Simulation summary

- hexagonal La2O3 (P-3m1), Ge on La's site, charge 0, spin 1/2, about C3v symmetry, nucleus: La with 7 O at 2.38 to 2.76 Å, 5.22 Å from the atom with the most spin, mean of 3 alike: PBEsol on HSE06 geometries (remark: this charge is never the stable one; the isotropic part lacks core polarization) isotropic part of the ¹³⁹La hyperfine tensor 13.5 MHz, b(¹³⁹La) (A∥ = a_iso + 2b) 0.24 MHz